[HSE06 + spin-orbit coupling] HgCd2O3 (Imm2): undoped thermopower at 300 K with ∇T along a = -386 μV/K, undoped thermopower at 600 K with ∇T along a = -181 μV/K, undoped thermopower at 900 K with ∇T along a = -122 μV/K, undoped b-axis Seebeck coefficient at 300 K = -408 μV/K, undoped b-axis Seebeck coefficient at 600 K = -200 μV/K, undoped b-axis Seebeck coefficient at 900 K = -142 μV/K
[GW (G0W0 from r²SCAN)] half-Heusler TbNiSb (F-43m) (remark: 4f levels left out): computed electronic band gap = 0.59 eV
[r²SCAN] AgCa4Ir (C2/c, no. 15), 193Ir nuclear gamma resonance (NGR) spectrum: ΔEQ(Ir) = -4.72 mm/s, Vzz at the Ir nucleus = -30.6 ×10²¹ V/m², EFG asymmetry parameter η at the Ir site = 0.11
[r²SCAN] CaY2Zn (P4/mmm, no. 123): Vzz at the Ca nucleus = -1.74 ×10²¹ V/m², EFG asymmetry parameter η at the Ca site = 0.00, magnitude of the Ca quadrupole coupling constant = 1.72 MHz, highest ν_NQR(Ca) = 0.368 MHz, Vzz at the Y nucleus = 0.28 ×10²¹ V/m², EFG asymmetry parameter η at the Y site = 0.00
[r²SCAN] SrFeN2 (P21/c): saturation magnetic polarisation Js = 0.18 T, spin polarization of the density of states at the Fermi level = 21 %
[r²SCAN] Ti5Co4Ir (P4/mmm), 193Ir Mössbauer spectrum: ΔEQ(Ir) = -1.81 mm/s, Vzz at the Ir nucleus = -11.7 ×10²¹ V/m², EFG asymmetry parameter η at the Ir site = 0.00
[r²SCAN with HSE06 band edges] thortveitite-type In2O7Si2, point defect O_i, growth conditions giving the lowest defect formation energy: ΔEf(q = +2) with the Fermi energy at the VBM = 0.21 eV
[r²SCAN + spin-orbit coupling] Mg5Sb4Sr (P-3m1, no. 164) (remark: The undoped crystal's own electrons and holes change the coefficient by 10 μV/K or more up to 10¹⁸ per cm³ at 600 K and up to 10¹⁹ at 900 K, and the second set's often at heavier doping and lower temperature too. Those values hang on the gap, and on giving electrons and holes the same relaxation time. r2SCAN usually makes a gap too narrow. HSE06 gives these bands a gap of 0.71 eV): undoped thermopower at 300 K with ∇T along a = -734 μV/K, Seebeck coefficient Sc of the undoped material at 300 K = 897 μV/K